DFT results

hybrid DFT (HSE06) gives interstitial H next to interstitial H in 4H-SiC [P63mc] (in its lowest form at each charge) (remark: not checked against measurements) a lowest principal value of the force dipole tensor at defect charge q = 0 (positive when it dilates the crystal) of 5.2 eV, a second-largest principal component of the elastic dipole tensor for charge state 0 (positive if the defect expands the lattice) of 7.0 eV and a P_1 in the 0 charge state (elastic dipole principal values ordered P_1 ≥ P_2 ≥ P_3, positive for dilatation of the crystal) of 7.0 eV.

DFT (r2SCAN) predicts that interstitial F next to interstitial H in monoclinic HfO2 [P21/c] (in its lowest form at each charge) (remark: not checked against measurements) has a lowest principal value of the force dipole tensor at defect charge q = 0 (positive when it dilates the crystal) of 0.8 eV, a second-largest principal component of the elastic dipole tensor for charge state 0 (positive if the defect expands the lattice) of 7.7 eV and a P_1 in the 0 charge state (elastic dipole principal values ordered P_1 ≥ P_2 ≥ P_3, positive for dilatation of the crystal) of 10.2 eV.

hybrid DFT (HSE06) gives an interstitial Zr atom in silicon (most stable geometry for each charge state) (remark: the spin is unsure) a lowest principal value of the force dipole tensor at defect charge q = 0 (positive when it dilates the crystal) of 7.6 eV, a second-largest principal component of the elastic dipole tensor for charge state 0 (positive if the defect expands the lattice) of 8.2 eV and a P_1 in the 0 charge state (elastic dipole principal values ordered P_1 ≥ P_2 ≥ P_3, positive for dilatation of the crystal) of 8.2 eV.

DD-r²SCAN gives a defect pair of Ge at the Al position and Si at the Al position in aluminum nitride (most stable geometry for each charge state) (remark: not checked against measurements) a lowest principal value of the elastic dipole tensor for q = -2, E_F = E_VBM (positive = expansive) of 9.4 eV, an intermediate principal component of the defect elastic dipole in charge state -2, Fermi energy at the valence-band maximum, positive for a defect that expands the host of 15.9 eV and a P_1 in the -2 charge state for E_F = E_v (elastic dipole principal values ordered P_1 ≥ P_2 ≥ P_3, positive for dilatation of the crystal) of 23.3 eV.